{"formula": "Mg3Rh2In", "sg": "Cmmm, orthorhombic", "xc": "r2SCAN", "interband ε2 (0.5 eV)": 53, "interband ε2 (0.75 eV)": 37, "interband ε2 (1 eV)": 28, "interband ε2 (1.25 eV)": 23, "interband ε2 (1.5 eV)": 17, "interband ε2 (2 eV)": 13}
{"formula": "Zr3Au2Al7", "sg": "R-3m", "xc": "r2SCAN", "interband ε2 (0.5 eV)": 61, "interband ε2 (0.75 eV)": 47, "interband ε2 (1 eV)": 39, "interband ε2 (1.25 eV)": 37, "interband ε2 (1.5 eV)": 30, "interband ε2 (2 eV)": 27}
{"formula": "PdCuAu14", "sg": "P4/mmm", "xc": "r2SCAN", "interband ε2 (0.5 eV)": 31, "interband ε2 (0.75 eV)": 8.2, "interband ε2 (1 eV)": 3.7, "interband ε2 (1.25 eV)": 2.9, "interband ε2 (1.5 eV)": 5.1, "interband ε2 (2 eV)": 6.3}
{"formula": "BaSrIn6", "sg": "P-6m2, hexagonal", "xc": "r2SCAN", "interband ε2 (3 eV)": 11, "interband ε2 (5 eV)": 4.9}
{"formula": "MnPt3", "sg": "I4/mmm, tetragonal", "xc": "r2SCAN", "interband ε2 (3 eV)": 14, "interband ε2 (5 eV)": 5.1}
{"formula": "Pr5Ru3Al2", "sg": "I213", "xc": "r2SCAN", "interband ε2 (0.5 eV)": 53, "interband ε2 (0.75 eV)": 41, "interband ε2 (1 eV)": 28, "interband ε2 (1.25 eV)": 26, "interband ε2 (1.5 eV)": 30, "interband ε2 (2 eV)": 27}
{"formula": "ZrAlSb2", "sg": "Amm2", "xc": "r2SCAN", "interband ε2 (3 eV)": 21, "interband ε2 (5 eV)": 12}
{"formula": "YCuIn", "sg": "P-62m, hexagonal", "xc": "r2SCAN", "interband ε2 (3 eV)": 14, "interband ε2 (5 eV)": 6.5}
{"formula": "L10 iron platinum", "xc": "r2SCAN", "interband ε2 (3 eV)": 17, "interband ε2 (5 eV)": 6.8}
{"formula": "CaRu2B2", "sg": "C2/c, monoclinic", "xc": "r2SCAN", "interband ε2 (3 eV)": 13, "interband ε2 (5 eV)": 8.0}
{"formula": "Y2Ga3Ge", "sg": "Pmm2, orthorhombic", "xc": "r2SCAN", "interband ε2 (3 eV)": 13, "interband ε2 (5 eV)": 9.6}
{"formula": "CoPdAu", "sg": "P4/nmm, tetragonal", "xc": "r2SCAN", "interband ε2 (3 eV)": 9.9, "interband ε2 (5 eV)": 4.6}
{"formula": "Ti6MoRh5", "sg": "Cmmm, orthorhombic", "xc": "r2SCAN", "interband ε2 (3 eV)": 19, "interband ε2 (5 eV)": 13}
{"formula": "Au2Zn2In", "sg": "P4/mbm, tetragonal", "xc": "r2SCAN", "interband ε2 (0.5 eV)": 152, "interband ε2 (0.75 eV)": 78, "interband ε2 (1 eV)": 54, "interband ε2 (1.25 eV)": 48, "interband ε2 (1.5 eV)": 38, "interband ε2 (2 eV)": 20}
{"formula": "La2Pt2Zn", "sg": "P4/mbm, tetragonal", "xc": "r2SCAN", "interband ε2 (3 eV)": 13, "interband ε2 (5 eV)": 7.5}
{"formula": "Ta3W4Mo2", "sg": "P-3m1, trigonal", "xc": "r2SCAN", "interband ε2 (3 eV)": 21, "interband ε2 (5 eV)": 19}
{"formula": "Ba2Pd4ZnSb3", "sg": "P-4m2, tetragonal", "xc": "r2SCAN", "interband ε2 (3 eV)": 6.7, "interband ε2 (5 eV)": 6.4}
{"formula": "Y4Mg5Ag", "sg": "C2/m, monoclinic", "xc": "r2SCAN", "interband ε2 (0.5 eV)": 67, "interband ε2 (0.75 eV)": 45, "interband ε2 (1 eV)": 26, "interband ε2 (1.25 eV)": 21, "interband ε2 (1.5 eV)": 21, "interband ε2 (2 eV)": 14}
{"formula": "NbAl2", "sg": "Cmmm, orthorhombic", "xc": "r2SCAN", "interband ε2 (3 eV)": 16, "interband ε2 (5 eV)": 11}
{"formula": "Ag6SnTe4", "sg": "Fmm2, orthorhombic", "xc": "r²SCAN+rVV10", "interband ε2 (3 eV)": 17, "interband ε2 (5 eV)": 8.6}
{"formula": "ZnGa7", "sg": "Fm-3m, cubic", "xc": "r2SCAN", "interband ε2 (0.5 eV)": 139, "interband ε2 (0.75 eV)": 119, "interband ε2 (1 eV)": 80, "interband ε2 (1.25 eV)": 88, "interband ε2 (1.5 eV)": 46, "interband ε2 (2 eV)": 15}
{"formula": "LaZn11Al", "sg": "C2/m, monoclinic", "xc": "r2SCAN", "interband ε2 (3 eV)": 14, "interband ε2 (5 eV)": 5.3}
{"formula": "V2Ni5Ir2", "sg": "P-1, triclinic", "xc": "r2SCAN", "interband ε2 (0.5 eV)": 137, "interband ε2 (0.75 eV)": 85, "interband ε2 (1 eV)": 63, "interband ε2 (1.25 eV)": 49, "interband ε2 (1.5 eV)": 44, "interband ε2 (2 eV)": 42}
{"formula": "Sc3Ni4Si4", "sg": "Immm", "xc": "r2SCAN", "interband ε2 (3 eV)": 15, "interband ε2 (5 eV)": 9.9}
{"formula": "Ni2GeSi", "sg": "P21/m, monoclinic", "xc": "r2SCAN", "interband ε2 (0.5 eV)": 23, "interband ε2 (0.75 eV)": 20, "interband ε2 (1 eV)": 15, "interband ε2 (1.25 eV)": 16, "interband ε2 (1.5 eV)": 19, "interband ε2 (2 eV)": 24}
{"formula": "MnFe", "sg": "P4/nmm", "xc": "r2SCAN", "interband ε2 (0.5 eV)": 76, "interband ε2 (0.75 eV)": 88, "interband ε2 (1 eV)": 66, "interband ε2 (1.25 eV)": 40, "interband ε2 (1.5 eV)": 25, "interband ε2 (2 eV)": 20}
{"formula": "NbRu3Ga2", "sg": "P4/mmm, tetragonal", "xc": "r2SCAN", "interband ε2 (3 eV)": 25, "interband ε2 (5 eV)": 14}
{"formula": "NbMnP", "sg": "P-62m, hexagonal", "xc": "r2SCAN", "interband ε2 (3 eV)": 15, "interband ε2 (5 eV)": 9.4}
{"formula": "In6Ga5Sn", "sg": "C2/m, monoclinic", "xc": "r2SCAN", "interband ε2 (0.5 eV)": 163, "interband ε2 (0.75 eV)": 80, "interband ε2 (1 eV)": 56, "interband ε2 (1.25 eV)": 49, "interband ε2 (1.5 eV)": 42, "interband ε2 (2 eV)": 25}
{"formula": "Sc6P3SeS2", "sg": "C2/m, monoclinic", "xc": "r2SCAN", "interband ε2 (0.5 eV)": 3.4, "interband ε2 (0.75 eV)": 2.9, "interband ε2 (1 eV)": 6.3, "interband ε2 (1.25 eV)": 3.0, "interband ε2 (1.5 eV)": 2.2, "interband ε2 (2 eV)": 4.1}
{"formula": "Mg6IrZn12", "sg": "R-3, rhombohedral", "xc": "r2SCAN", "interband ε2 (0.5 eV)": 120, "interband ε2 (0.75 eV)": 75, "interband ε2 (1 eV)": 68, "interband ε2 (1.25 eV)": 50, "interband ε2 (1.5 eV)": 37, "interband ε2 (2 eV)": 22}
{"formula": "ScIrB4", "sg": "Pbam, orthorhombic", "xc": "r2SCAN", "interband ε2 (0.5 eV)": 31, "interband ε2 (0.75 eV)": 23, "interband ε2 (1 eV)": 26, "interband ε2 (1.25 eV)": 23, "interband ε2 (1.5 eV)": 12, "interband ε2 (2 eV)": 12}